ZnMgSi2P3N in P1, no. 1 by PBE => ρ_calc 3.002 g cm⁻³, mean nearest-neighbour (NN) spacing 2.048 Å, length of lattice vector a 5.909 Å, lattice parameter b 6.344 Å, cell parameter along the c axis 7.466 Å, avg. distance from N to its 2 NNs 1.779 Å
Hg4SeTe3 in Cm, no. 8 by r2SCAN => ρ_calc 7.691 g cm⁻³, mean nearest-neighbour (NN) spacing 2.772 Å, length of lattice vector a 16.98 Å, lattice parameter b 4.589 Å, cell parameter along the c axis 7.915 Å, conventional unit cell angle β 117.8 degrees
BeZnS2 (beryllium zinc sulfide) in P-4m2, no. 115 by PBE => ρ_calc 3.345 g cm⁻³, mean nearest-neighbour (NN) spacing 2.194 Å, avg. distance from Be to its 4 NNs 2.149 Å, avg. distance from Zn to its 4 NNs 2.329 Å
CaMg2Ni3H9 (calcium magnesium nickel hydride) in P-3m1, no. 164 by PBEsol => ρ_calc 3.970 g cm⁻³, mean nearest-neighbour (NN) spacing 1.813 Å, length of lattice vector a 4.743 Å, cell parameter along the c axis 5.879 Å, avg. distance from Ca to its 12 NNs 2.381 Å, avg. distance from Mg to its 12 NNs 2.381 Å
AlBP2 in P-4m2, no. 115 by PBE => ρ_calc 2.585 g cm⁻³, mean nearest-neighbour (NN) spacing 2.126 Å, avg. distance from Al to its 4 NNs 2.324 Å, avg. distance from B to its 4 NNs 2.060 Å
Ga5InP3Sb3 in Pm, no. 6 by PBEsol => ρ_calc 5.117 g cm⁻³, mean nearest-neighbour (NN) spacing 2.444 Å, length of lattice vector a 7.162 Å, lattice parameter b 4.137 Å, cell parameter along the c axis 10.09 Å, conventional unit cell angle β 90.05 degrees
Sn2GeC in P-4m2 by PBE => ρ_calc 5.948 g cm⁻³, mean nearest-neighbour (NN) spacing 2.381 Å, avg. distance from Ge to its 4 NNs 2.596 Å, avg. distance from C to its 4 NNs 2.309 Å
Al6N3As2P in P31m, no. 157 by PBEsol => ρ_calc 3.403 g cm⁻³, mean nearest-neighbour (NN) spacing 2.045 Å, length of lattice vector a 6.070 Å, cell parameter along the c axis 5.884 Å, avg. distance from P to its 4 NNs 2.287 Å, avg. distance from As to its 4 NNs 2.360 Å
NbTaGeSe in P1, no. 1 by PBE => ρ_calc 9.940 g cm⁻³, mean nearest-neighbour (NN) spacing 2.627 Å, length of lattice vector a 4.939 Å, lattice parameter b 4.939 Å, cell parameter along the c axis 6.331 Å, avg. distance from Nb to its 6 NNs 2.641 Å
In2Al5AsSbP5 in Cm by PBEsol => ρ_calc 3.667 g cm⁻³, mean nearest-neighbour (NN) spacing 2.415 Å, length of lattice vector a 17.53 Å, lattice parameter b 4.036 Å, cell parameter along the c axis 9.888 Å, conventional unit cell angle β 112.0 degrees
Mg3Cd2ZnO6 (magnesium cadmium zinc oxide) in C2/m, no. 12 by PBE => ρ_calc 5.746 g cm⁻³, mean nearest-neighbour (NN) spacing 2.140 Å, length of lattice vector a 13.69 Å, lattice parameter b 3.143 Å, cell parameter along the c axis 6.357 Å, conventional unit cell angle β 104.0 degrees
Sn4Si3GeO16 in Imm2 by PBE => ρ_calc 5.846 g cm⁻³, mean nearest-neighbour (NN) spacing 1.869 Å, length of lattice vector a 6.480 Å, lattice parameter b 6.506 Å, cell parameter along the c axis 11.96 Å, avg. distance from Ge to its 6 NNs 1.964 Å
Pd4La2AsP3 in Amm2, no. 38 by r2SCAN => ρ_calc 7.975 g cm⁻³, mean nearest-neighbour (NN) spacing 2.553 Å, length of lattice vector a 6.021 Å, lattice parameter b 5.999 Å, cell parameter along the c axis 10.04 Å, avg. distance from As to its 5 NNs 2.578 Å
Sb2NbVO10 in Pm, no. 6 by PBEsol => ρ_calc 4.431 g cm⁻³, mean nearest-neighbour (NN) spacing 1.851 Å, length of lattice vector a 4.836 Å, lattice parameter b 3.429 Å, cell parameter along the c axis 12.37 Å, conventional unit cell angle β 90.19 degrees
Hf4Zr3IrSi8 (hafnium zirconium iridium silicide) in Pm, no. 6 by r2SCAN => ρ_calc 8.704 g cm⁻³, mean nearest-neighbour (NN) spacing 2.560 Å, length of lattice vector a 6.781 Å, lattice parameter b 3.810 Å, cell parameter along the c axis 10.37 Å, conventional unit cell angle β 90.81 degrees
K2BiAsSnS6 in P3, no. 143 by LDA => ρ_calc 4.030 g cm⁻³, mean nearest-neighbour (NN) spacing 2.568 Å, length of lattice vector a 6.648 Å, cell parameter along the c axis 7.247 Å, avg. distance from As to its 3 NNs 2.354 Å, avg. distance from Bi to its 3 NNs 2.599 Å